When a W dopant on a Ta site in Ta2Pd3 in I4/mmm (1/10 substitution) is calculated with DFT-r2SCAN, the substitution energy is 0.70 eV.